We ran MACE-MPA-0 (machine-learned potential) on Mg2ZnCd2O5 [Imm2] and found that its transverse wave speed c$_T$ in a polycrystalline solid is 2.510 km/s and its Debye temperature from elastic constants is 349.0 K.
When TiSiC$_2$ [Cm] is calculated with PBEsol, the transverse wave speed c$_T$ in a polycrystalline solid is 4.271 km/s and the Debye temperature from elastic constants is 631.6 K.
When Sr$_2$Ag$_3$NaS$_4$ [Cm] is calculated with PBEsol, the transverse wave speed c$_T$ in a polycrystalline solid is 2.334 km/s and the Debye temperature from elastic constants is 277.9 K.
When ordered Cs$_{0.5}$Rb$_{0.5}$Li$_2$As$_{0.5}$P$_{0.5}$ [Pmm2] is calculated with PBEsol, the transverse wave speed c$_T$ in a polycrystalline solid is 2.042 km/s and the Debye temperature from elastic constants is 231.9 K.
When Mn4Fe3Ni [Fmm2] is calculated with MACE-MPA-0 (machine-learned potential), the transverse wave speed c$_T$ in a polycrystalline solid is 3.279 km/s and the Debye temperature from elastic constants is 494.8 K.
We ran HSE06 on MgCuAg$_2$ [Pmm2] and found that its transverse wave speed c$_T$ in a polycrystalline solid is 1.822 km/s and its Debye temperature from elastic constants is 239.2 K.
When ordered Mg$_{0.5}$Cd$_{0.5}$S$_{0.25}$Te$_{0.75}$ [Cm] is calculated with PBEsol, the transverse wave speed c$_T$ in a polycrystalline solid is 1.716 km/s and the Debye temperature from elastic constants is 183.1 K.
We ran MACE-MPA-0 (machine-learned potential) on Bi$_3$LaSc$_4$O$_{12}$ [P1] and found that its transverse wave speed c$_T$ in a polycrystalline solid is 2.966 km/s and its Debye temperature from elastic constants is 405.2 K.
When Pb5SnTe6 [C2/m] is calculated with PBEsol, the transverse wave speed c$_T$ in a polycrystalline solid is 1.858 km/s and the Debye temperature from elastic constants is 191.2 K.
When AlZnTa$_2$ [Amm2] is calculated with HSEsol, the transverse wave speed c$_T$ in a polycrystalline solid is 2.462 km/s and the Debye temperature from elastic constants is 325.9 K.
We ran PBEsol on Rb2Ag2HfS4 [C222] and found that its transverse wave speed c$_T$ in a polycrystalline solid is 1.641 km/s and its Debye temperature from elastic constants is 183.1 K.
When Al$_3$Ga$_3$As$_4$Sb$_2$ [Cm] is calculated with PET-OMat-S (machine-learned potential), the transverse wave speed c$_T$ in a polycrystalline solid is 2.736 km/s and the Debye temperature from elastic constants is 305.9 K.
When MgZn2Se3 [Cm] is calculated with PET-MAD-S 1.6 (machine-learned potential), the transverse wave speed c$_T$ in a polycrystalline solid is 2.289 km/s and the Debye temperature from elastic constants is 264.7 K.
When ordered HgTe$_{0.75}$S$_{0.25}$ [P$\bar{4}$3m] is calculated with PBEsol, the transverse wave speed c$_T$ in a polycrystalline solid is 1.206 km/s and the Debye temperature from elastic constants is 127.5 K.
When MnCo3Ni [Cm] is calculated with MACE-MPA-0 (machine-learned potential), the transverse wave speed c$_T$ in a polycrystalline solid is 3.241 km/s and the Debye temperature from elastic constants is 478.3 K.
When InYLa$_2$N [P4/mmm] is calculated with r2SCAN, the transverse wave speed c$_T$ in a polycrystalline solid is 2.786 km/s and the Debye temperature from elastic constants is 311.7 K.
When RhNaKRbH$_6$ [P3m1] is calculated with MACE-MPA-0 (machine-learned potential), the transverse wave speed c$_T$ in a polycrystalline solid is 1.833 km/s and the Debye temperature from elastic constants is 236.5 K.
When Ac4SeS3Cl4 [P-43m] is calculated with PBEsol, the transverse wave speed c$_T$ in a polycrystalline solid is 1.947 km/s and the Debye temperature from elastic constants is 212.6 K.
We ran rVV10 on Pb$_2$GeO$_4$ (lead orthogermanate) [P1] and found that its transverse wave speed c$_T$ in a polycrystalline solid is 1.665 km/s and its Debye temperature from elastic constants is 214.0 K.
We ran PET-OMat-S (machine-learned potential) on ordered ScAuSn$_{0.75}$Ge$_{0.25}$ [P$\bar{4}$3m] and found that its transverse wave speed c$_T$ in a polycrystalline solid is 2.168 km/s and its Debye temperature from elastic constants is 255.7 K.
We ran PBEsol on ordered AgIn$_{0.5}$Ga$_{0.5}$Se$_{0.5}$Te$_{1.5}$ [P1] and found that its transverse wave speed c$_T$ in a polycrystalline solid is 1.639 km/s and its Debye temperature from elastic constants is 176.8 K.
When CdCa$_2$O$_3$ [Immm] is calculated with PBEsol, the transverse wave speed c$_T$ in a polycrystalline solid is 3.635 km/s and the Debye temperature from elastic constants is 508.3 K.
We ran PET-MAD-S 1.6 (machine-learned potential) on ordered InTe$_{0.75}$S$_{0.25}$ [Pm] (remark: doubtful: it relaxed to a cell whose proportions differ from the given one's by over 8%) and found that its transverse wave speed c$_T$ in a polycrystalline solid is 1.647 km/s and its Debye temperature from elastic constants is 173.1 K.
When ordered In$_{1.5}$Ga$_{0.5}$STe$_2$ [P1] is calculated with PET-OMat-S (machine-learned potential), the transverse wave speed c$_T$ in a polycrystalline solid is 1.550 km/s and the Debye temperature from elastic constants is 157.1 K.